First-principles data

Q: What does r2SCAN+rVV10 give for an NbOI2-type monolayer of NbOBr2 (at +4% strain along the metal-oxygen chain axis with the other axis held, relaxed from a polar start) (remark: not checked against measurements)?
A: The 2D stress along the metal-oxygen chain axis (positive if tensile) is 3.13 N/m and the 2D stress along the halogen-bridged axis (positive if tensile) is 0.21 N/m.